Computed values

| Crystal | Symmetry | System | measured | Method | Remark | Result |
|---|---|---|---|---|---|---|
| orthorhombic Ti-Ta-Re compound TiTaRe$_2$ | Pmmm | - | - | PET-OMAD-S (machine-learned potential) | - | modulus of rigidity (Hill average) 88.28 GPa; polycrystalline Young's modulus (Hill) 236.7 GPa; VRH Poisson's ratio 0.341; longitudinal sound velocity v$_l$ (polycrystalline) 4.738 km/s; isotropic aggregate V$_S$ 2.328 km/s; θ$_D$^el 313.4 K |
| Ruddlesden-Popper Sr$_2$HfO$_4$ | - | at 4 GPa | - | PET-OMAD-S (machine-learned potential) | - | modulus of rigidity (Hill average) 80.08 GPa; polycrystalline Young's modulus (Hill) 203.3 GPa; elastic constant C$_{11}$ 312.0 GPa; elastic constant C$_{12}$ 53.44 GPa; elastic constant C$_{13}$ 80.56 GPa; elastic constant C$_{33}$ 268.9 GPa |
| Pb2GeSe3 | P-3m1 | - | - | DFT (LDA) | doubtful | modulus of rigidity (Hill average) 39.67 GPa; polycrystalline Young's modulus (Hill) 98.19 GPa; elastic constant C$_{11}$ 111.4 GPa; elastic constant C$_{12}$ 27.43 GPa; elastic constant C$_{13}$ 46.55 GPa; elastic constant C$_{33}$ 97.66 GPa |
| tetragonal Ga$_3$P$_2$Sb | I$\bar{4}$m2 | - | - | DFT-PBEsol | - | modulus of rigidity (Hill average) 42.60 GPa; polycrystalline Young's modulus (Hill) 106.5 GPa; elastic constant C$_{11}$ 137.7 GPa; elastic constant C$_{12}$ 24.93 GPa; elastic constant C$_{13}$ 50.44 GPa |
| tetragonal tungsten oxide WO$_3$ | P4/nmm | - | - | DFT-PBE | - | modulus of rigidity (Hill average) 90.86 GPa; polycrystalline Young's modulus (Hill) 228.2 GPa; ΔE (vs. P$\bar{4}$21m phase) 3.99 meV/atom; VRH Poisson's ratio 0.256; longitudinal sound velocity v$_l$ (polycrystalline) 6.421 km/s |
| rhombohedral Hf$_2$Ti$_2$C$_3$N | R$\bar{3}$m | - | - | PET-OMat-S (machine-learned potential) | - | modulus of rigidity (Hill average) 170.2 GPa; polycrystalline Young's modulus (Hill) 411.6 GPa; elastic constant C$_{11}$ 462.8 GPa; elastic constant C$_{12}$ 123.9 GPa; elastic constant C$_{13}$ 124.2 GPa; elastic constant C$_{33}$ 450.2 GPa |
| AuPtCd2Pb2 | F222 | - | - | SevenNet-l3i5 (machine-learned potential) | - | modulus of rigidity (Hill average) 10.86 GPa; polycrystalline Young's modulus (Hill) 30.47 GPa |
| trigonal niobium vanadium nitride NbVN$_2$ | P3m1 | - | - | PET-OMat-S (machine-learned potential) | - | modulus of rigidity (Hill average) 30.17 GPa; polycrystalline Young's modulus (Hill) 86.49 GPa; elastic constant C$_{11}$ 244.8 GPa; elastic constant C$_{12}$ 188.7 GPa; elastic constant C$_{13}$ 200.4 GPa; elastic constant C$_{33}$ 294.9 GPa |
| trigonal S | P3$_1$21 | - | S (Fddd): Young's modulus = 19.5 GPa; S (orthorhombic, Fddd): shear modulus = 5.3 GPa (single crystal, 298 K, isotropic aggregate value) | PBE+D3 | - | modulus of rigidity (Hill average) 8.19 GPa; polycrystalline Young's modulus (Hill) 20.67 GPa; elastic constant C$_{11}$ 12.63 GPa; elastic constant C$_{12}$ 4.79 GPa; elastic constant C$_{13}$ 8.94 GPa |
| hexagonal rubidium bismuth telluride RbBiTe$_2$ | P6$_3$/mmc | - | - | MACE-MPA-0 (machine-learned potential) | - | modulus of rigidity (Hill average) 11.62 GPa; polycrystalline Young's modulus (Hill) 29.33 GPa; elastic constant C$_{11}$ 36.91 GPa; elastic constant C$_{12}$ 14.46 GPa; elastic constant C$_{13}$ 11.54 GPa; elastic constant C$_{33}$ 36.11 GPa |
| monoclinic Sn$_6$SSe$_2$Te$_3$ | C2/m | - | - | PET-OMat-S (machine-learned potential) | - | modulus of rigidity (Hill average) 19.84 GPa; polycrystalline Young's modulus (Hill) 51.94 GPa |
| CdZnSe2 | P3m1 | - | - | SevenNet-l3i5+D3(BJ) (machine-learned potential) | - | modulus of rigidity (Hill average) 13.97 GPa; polycrystalline Young's modulus (Hill) 38.57 GPa; ΔE (vs. R3m phase) 9.34 meV/atom; VRH Poisson's ratio 0.380; longitudinal sound velocity v$_l$ (polycrystalline) 3.648 km/s; isotropic aggregate V$_S$ 1.605 km/s |